PBEsol run on Li1 Na1 Nb2 O6 (R3), neutral Na on the Li site, supercell size: 40 atoms, reference: pure elements (remark: doubtful: it includes the strain energy of another functional's geometry) finished: defect formation enthalpy ΔH_f = 0.13 eV
PBEsol run on Ge6 Se5 Te1 (Cm), neutral Ge vacancy (site 4 of 4), supercell size: 36 atoms, reference: pure elements finished: defect formation enthalpy ΔH_f = 0.71 eV
r2SCAN run on C1 Hf1 N1 Zr1 (R3m), neutral C vacancy, supercell size: 28 atoms, reference: pure elements finished: defect formation enthalpy ΔH_f = 2.26 eV
MACE-MPA-0 (machine-learned potential) run on ScAlB2N4 (Pm), neutral Al vacancy, 32-atom cell, from the pure elements finished: defect formation enthalpy ΔH_f = 3.07 eV
PBEsol run on Au1 In1 O2 (R3̄m), neutral Au on the In site, supercell size: 28 atoms, reference: pure elements finished: defect formation enthalpy ΔH_f = 5.06 eV
LDA run on NbWTe4 (P-6m2), neutral Nb interstitial, 24-atom cell, from the pure elements (remark: doubtful: it includes the strain energy of another functional's geometry) finished: defect formation enthalpy ΔH_f = 0.66 eV
MACE-MPA-0 (machine-learned potential) run on Al1 In1 S3 (R3̄), neutral In vacancy, supercell size: 30 atoms, reference: pure elements finished: defect formation enthalpy ΔH_f = 3.63 eV
PBEsol run on Mg4ZnO5 (C2/m), neutral O vacancy (next to 6 Mg), 30-atom cell, from the pure elements finished: defect formation enthalpy ΔH_f = 6.85 eV
rev-vdW-DF2 run on W2Se3Te (P3m1), neutral W-on-Se antisite (site 3 of 3), 24-atom cell, from the pure elements finished: defect formation enthalpy ΔH_f = 5.33 eV
LAK run on Ag1 Li3 (Fm3̄m), neutral Ag on the Li site (next to 8 Li), in the lithium-rich limit, using a cell of 32 atoms (remark: doubtful: it includes the strain energy of another functional's geometry) finished: defect formation enthalpy ΔH_f = 0.15 eV
PBEsol run on Ga1 In1 N2 (P3m1), neutral Ga vacancy (site 1 of 2), biaxially strained by +1.5% in the (0001) plane (ordered-cell indices), supercell of 32 atoms, chemical potentials of the pure elements finished: defect formation enthalpy ΔH_f = 6.96 eV
PET-OMat-S (machine-learned potential) run on LiAgTa2Te6 (C2/m), neutral Te vacancy (next to 2 Li, 3 Ta and 7 Te), 30-atom cell, from the pure elements finished: defect formation enthalpy ΔH_f = 1.10 eV